DFT results

quartz (SiO2) (#154), N_O-B_Si, charge +1, C1 symmetry, local vibrational mode: the highest of 3 by r2SCAN meta-GGA -> share of the mode's kinetic energy (on the defect's B) 0.64, share of the mode's kinetic energy (on an O 1.33 Å from the defect's B, the higher in share of 2 such) 0.17, share of the mode's kinetic energy (on an O 1.33 Å from the defect's B, the lower in share of 2 such) 0.16, angle of the motion from the c axis (for the defect's B) 78 degrees
amorphous In-Ga-Zn oxide (In:Ga:Zn = 2:2:1), O atom (bonded to 2 In and 1 Ga at 1.87 to 2.09 Å), defect-free, quenched sample 6 by LAK on r2SCAN geometries (remark: such values missed their lab check; a learned potential made the glass) -> quadrupole coupling C_Q of ¹⁷O 3.40 MHz
a-Ga-Zn-O (cation ratio Ga:Zn = 1:5), O atom (bonded to 4 Zn; 2.77 Å from the defect) at an O vacancy holding one H (charge +1; as H on metal; the missing O was bonded to 1 Ga and 2 Zn; nearest metals Ga at 1.9 Å, Zn at 2.0 Å, Zn at 2.6 Å, Zn at 2.8 Å and Zn at 2.9 Å) by HSE06 on r2SCAN geometries (remark: such values missed their lab check; a learned potential made the glass; includes a lasting rearrangement of the glass) -> quadrupole coupling C_Q of ¹⁷O -2.11 MHz
zinc-blende GaAs (F-43m), F on As's site, charge 0, atom: Ga with 1 F at 2.02 Å and 3 As at 2.41 to 2.49 Å, 2.0 Å from the defect by r2SCAN ΔSCF (remark: such values missed their lab check, which had only other elements; one k-point can split like atoms by about 0.3 eV) -> core-level Ga 2p binding-energy shift (relative to the perfect crystal) 0.54 eV, initial-state part of the Ga 2p shift (relative to the perfect crystal) 0.33 eV, final-state (screening) part of the Ga 2p shift (relative to the perfect crystal) 0.21 eV
homogeneous gas reaction in which InF3 and Zn(C2H5)2 swap ligands to yield In(C2H5)F2 and Zn(C2H5)F by PW6B95-D3(BJ)//ωB97X-D3(BJ) (remark: not checked against measurements) -> reaction enthalpy at 298 K -88.8 kJ/mol
amorphous Al2O3 with 7.2 OH per nm², C atom (bonded to H and 2 C; C-C 1.41 Å; one of 3 alike) of intact adsorbed MgCp2, coverage 0.90 per nm² by HSE06 ΔSCF on r2SCAN+rVV10 geometries (remark: not checked against measurements; one small patch, and a learned potential made the glass; the surface is metastable, as it has a lower form; partly dissociated, with a bond stretched by over 18%; a bond of the surface opens) -> core-level C 1s binding-energy shift (relative to C bonded to H, 2 C and Mg in gaseous MgCp2) -2.11 eV
ferroelectric o-phase (Pca21) Hf0.5Zr0.5O2 (001) layer between two grounded W (110) contacts, 8 cation planes thick, ordered alloy, bcc W strained to fit the film, abrupt single-domain model, polarization counted from cubic fluorite, with 1/6 O removed for each outermost cation at its top interface by PBEsol on r2SCAN+rVV10 geometries (remark: not checked against measurements) -> difference between the polarities in the two interfaces' mean electron barrier (polarized up minus down) -0.05 eV, energy difference between the polarities (polarized up minus down) 0.09 J/m²
an O vacancy near the interface of amorphous SiO2 on amorphous InGaZnO4, 2.2 Å into the amorphous InGaZnO4 from interface 2, total charge +1, reaction: H in the O vacancy → the vacancy + H on a nearby anion by r2SCAN + transition-state theory with a kT/h prefactor (remark: one path at one site in one model; not checked against measurements) -> log10 of the zero-point-corrected forward rate per second (at 125 °C) -1.5, log10 of the zero-point-corrected forward rate per second (at 400 °C) 4.6
gas-phase protolysis Hf(N(CH3)2)4 + HCl → Hf(N(CH3)2)3Cl + HN(CH3)2 by ωB97X-D3(BJ) -> Hf-N distance (reacting bond in the first reactant) 2.05 Å, Hf-N Mayer bond order (reacting bond in the first reactant) 1.04, Hirshfeld charge on the Hf in the first reactant 0.70 e, H-Cl distance (reacting bond in the second reactant) 1.28 Å, H-Cl Mayer bond order (reacting bond in the second reactant) 0.99
CuAu-I ordered In0.5Ga0.5As (#115), migration of the N_As–V_As pair, an ordered alloy, path: the lowest for long-range travel along one line, charge +1 by r2SCAN meta-GGA (remark: a rival form or path lies close; not checked against measurements) -> migration volume (positive if pressure raises the barrier) 9.2 Å³, slope of the migration barrier with tensile biaxial strain in the (001) plane 68 meV/%, slope of the migration barrier with tensile strain under uniaxial stress along [100] of the tetragonal cell (minimum over orientations) -67 meV/%, slope of the migration barrier with tensile strain under uniaxial stress along [100] of the tetragonal cell (maximum over orientations) 134 meV/%
gas-phase dissociation ZnEt2(OH2)⁺ → ZnEt(OH2)⁺ + C2H5 by ωB97M-V//ωB97X-D3(BJ) (remark: not checked against measurements) -> dissociation energy at 0 K 0.78 eV
otherwise H-terminated Si(110), reaction SiH2I2(g) → SiH2I* + I* (dissociative adsorption) at two bonded surface atoms (bare Si and bare Si), 1.25 nm² supercell by r2SCAN+rVV10 -> zero-point correction to the adsorption energy before reaction 0.01 eV, zero-point correction to the reaction energy (from the separated reactants to the product) 0.04 eV
the gas-phase dissociative electron attachment e⁻ + Si(GeH3)Cl3 → SiCl3 + GeH3⁻ by PBE0-D3(BJ)//ωB97X-D3(BJ) (remark: not checked against measurements) -> thermochemical threshold energy at 0 K 1.51 eV
dual cation-doped m-ZrO2 (P21/c) with Al on 3.12% and Gd on 3.12% of cation sites and charge-compensating vacancies on 1.56% of O sites, zero external stress, random alloy modelled by one Zr30AlGdO63 SQS by r2SCAN+rVV10 -> density 5.827 g/cm³, effective polar phonon frequency 344 cm-1
RuAl (Pm-3m), (501) surface, unreconstructed, vicinal to Al-ended (100), second lowest-energy edge termination in PBEsol at midway chemical potentials, whose least coordinated atom is Al with 8 neighbours, with 0.5 fewer Al atoms per period than the crystal and its terraces would have by LDA on rescaled PBEsol geometries (remark: not checked against measurements) -> work function 3.9 eV
gas-phase reaction Zr(NH2)(OMe)3 → Zr(OMe)3 + NH2 by ωB97M(2)//PBE0-D3(BJ) (remark: not checked against measurements) -> bond dissociation enthalpy at 298 K 405.0 kJ/mol
P21/c monoclinic phase of HfO2 with Al dopants on 6.25% of cation sites and Ta co-dopants on 6.25%, ε_xx = ε_yy = -2% referred to the polar phase's (001) plane, this phase's own lowest-energy orientation, one SQS realization, Hf28Al2Ta2O64 by r2SCAN+rVV10 -> mean Bader charge of Al 2.60 e, mean Bader charge of Hf 2.71 e, mean Bader charge of Ta 3.04 e, mean Bader charge of O -1.36 e
Mo2GaC MAX phase (P63/mmc), r2SCAN structure by r2SCAN meta-GGA -> ballistic conductance per area (across the (0001) plane) 0.546 ×10¹⁵ S/m², ballistic conductance per area (across the (10-10) plane) 0.903 ×10¹⁵ S/m², ballistic conductance per area (across the (11-20) plane) 0.905 ×10¹⁵ S/m², ballistic conductance per area (across the (10-11) plane) 0.895 ×10¹⁵ S/m²
amorphous oxide with a metal composition of In:Ga:Zn = 5:1:6, Zn atom (neighbours O at 1.92, 1.98 and 1.99 Å; H at 1.71 Å; nearest metal Zn at 3.01 Å; 1.71 Å from the defect) at an O vacancy holding two H (charge +1; as two H on metals; the missing O was bonded to 4 Zn; nearest metals Zn at 1.8 Å, Zn at 1.9 Å, Zn at 1.9 Å, Zn at 2.1 Å and Ga at 3.5 Å) by LAK on r2SCAN geometries (remark: a learned potential made the glass; the structure isn't a minimum in HSE06; the isotropic part lacks core polarization; this form is never the stable one in HSE06) -> isotropic ⁶⁷Zn hyperfine coupling 16.3 MHz, principal ⁶⁷Zn hyperfine value (smallest in size) 10.9 MHz, principal ⁶⁷Zn hyperfine value (middle in size) 12.1 MHz, principal ⁶⁷Zn hyperfine value (largest in size) 26.1 MHz
the aqueous reaction H3PO4 + GeF(OH)3 → HF + P(O)(OH)2(OGe(OH)3), undissociated molecules at 1 mol/L in pure water, no explicit solvent by r2SCAN-D4/SMD//B3LYP-D4 (remark: checked against only a few measurements; the continuum hydrates HF too weakly) -> Gibbs energy of reaction at 25 °C 31.0 kJ/mol
a vacancy of S beside a vacancy of S in the same plane in free-standing monolayer GeS (puckered) by r2SCAN+rVV10 (remark: the same atoms are lower as another defect; such values missed their lab check) -> transition level above valence band (+1/0) 0.51 eV, transition level below conduction band (+1/0) 1.47 eV, transition level relative to the vacuum level (+1/0) -4.83 eV, transition level above valence band (0/-1) 1.55 eV, transition level below conduction band (0/-1) 0.43 eV, transition level relative to the vacuum level (0/-1) -3.79 eV
the gas-phase oxidative addition RhCl(PF3)2 + NH3 → RhH(NH2)Cl(PF3)2 by ωB97X-D3(BJ) -> Hirshfeld charge on the Rh in the first reactant 0.13 e, N-H distance (reacting bond in the second reactant) 1.01 Å, N-H Mayer bond order (reacting bond in the second reactant) 1.00, Hirshfeld charge on the N in the second reactant -0.33 e
ferroelectric o-phase (Pca21) Hf0.5Zr0.5O2 (111) layer between two grounded Ru (0001) contacts, 6 cation planes thick, ordered alloy, hcp Ru strained to fit the film, abrupt single-domain model, polarization counted from cubic fluorite, with Y in place of all the outermost cations and 1/2 O removed for each outermost cation at its top interface, at the top electrode by PBEsol on r2SCAN+rVV10 geometries (remark: the same calculation in r2SCAN+rVV10 missed its lab check; includes any change in the interface's bonding) -> change in the electron barrier on polarization switching (pointing away from the electrode minus toward it) 0.45 eV
bare molybdenum(110), H2 adsorbed on a full inhibitor layer of hexanethiol (bound by HexSH → C6H13* + S* + ½ H2; 2.6 per nm²), surface cell area 1.54 nm² by transition-state theory on r2SCAN+rVV10 (remark: this method missed its lab check on layers' densities and losses) -> log10 of the prefactor of molecular desorption in s⁻¹ (250 °C) 12.3, log10 of the rate constant of molecular desorption in s⁻¹ (150 °C) 12.6, log10 of the rate constant of molecular desorption in s⁻¹ (250 °C) 12.6, log10 of the rate constant of molecular desorption in s⁻¹ (350 °C) 12.6, log10 of the rate constant of molecular desorption in s⁻¹ (450 °C) 12.5
Ho-doped tetragonal (P42/nmc) Hf0.5Zr0.5O2 with Ho on 6.25% of cation sites and compensating vacancies on 1.56% of O sites, zero external stress, random alloy modelled by one Hf15Zr15Ho2O63 SQS by r2SCAN+rVV10 -> mean Bader charge of Ho 2.22 e, mean Bader charge of Hf 2.73 e, mean Bader charge of Zr 2.70 e, mean Bader charge of O -1.36 e
Ni2Si (Pnma), Si vacancy by r2SCAN + dilute-defect thermodynamics (remark: not checked against measurements) -> effective formation energy at low temperature (stoichiometric crystal) 1.02 eV
clean TiN (100) facet, reaction Ru(chd)(CO)3 → Ru(chd)(CO)2* + CO* (Ru(chd)(CO)3 = tricarbonyl(1,3-cyclohexadiene)ruthenium) at a full inhibitor layer of acetylacetone (enol) (bound by Hacac → C5H7O2* + ½ H2; 3.4 per nm²), at a gas pressure of 10 Pa, in a 1.78 nm² simulation cell by transition-state theory on rev-vdW-DF2//r2SCAN+rVV10 (remark: not checked against measurements; from a constrained structure, not a true saddle; with estimated vibrations) -> log10 of the reaction probability per collision (250 °C) -36.7
a (001) superlattice of perovskite SrTiO3 and LaAlO3, 1 and 1 cation planes in turn, stress-free, space group P4bm, pseudocubic axes a ≤ b by PBEsol on r2SCAN+rVV10 geometries (remark: not checked against measurements) -> mean Born effective charge of Ti along a 6.83 e, mean Born effective charge of Ti along b 6.83 e, mean Born effective charge of Ti along c 5.25 e, mean Born effective charge of Al along a 2.96 e, mean Born effective charge of Al along b 2.96 e, mean Born effective charge of Al along c 3.86 e
a 5-layer stack of MoS2 in AbA BcB CbC BaB AbA stacking, sites lettered from the bottom, anions in capitals by optB86b-vdW (remark: not checked against measurements) -> lattice constant (fixed at the lone layer's) 3.161 Å, interlayer binding energy (per interface) 25.29 meV/Å², electrostatic potential step (vacuum above minus below) -118.3 mV, out-of-plane 2D polarization (positive upward) -1.047 pC/m
molecular O2 trapped interstitially in an amorphous In/Ga/Zn oxide, In:Ga:Zn = 10:1:1, site next to a void, relaxing at q = 0 to triplet O2 with no O–metal bonds, Fermi level at the CBM, referenced to gas-phase O2 by DD-PBE0 (remark: a learned potential made the glass; not checked against measurements, and a related check on crystals missed; without dispersion; one site in one model; includes a lasting rearrangement of the glass) -> formation energy (charge -2) 0.10 eV
AlN, Ca_Al defect, total spin moment of 1 μB in the 0 charge state and 0 μB in the -1 charge state by r2SCAN + one-dimensional multiphonon theory with HSE06 coupling (remark: from an extrapolated curve; near or past the s-wave limit, so it only shows fast capture; depends on where the coupling is taken; such values missed their lab check badly, and real capture can be far faster) -> direct multiphonon capture cross-section at 300 K (hole capture at charge -1) 3.6e-14 cm²
an O vacancy near the interface of amorphous HfO2 on amorphous Al2O3, 1.9 Å into the amorphous Al2O3 from interface 1, total charge 0, reaction: the O vacancy + H2 → 2 H on its cations by HISS (remark: one path at one site in one model; not checked against measurements) -> forward barrier 1.01 eV, reverse barrier 2.26 eV, reaction energy (final less initial state) -1.25 eV